Computed values

[HSE06] Sr2LuWO6 [C2/m], neutral Sr self-interstitial (Sr_i), 30-atom cell: D(E) averaged from about 0.4 eV below to about 0.4 eV above EF = 0.157 states/eV per atom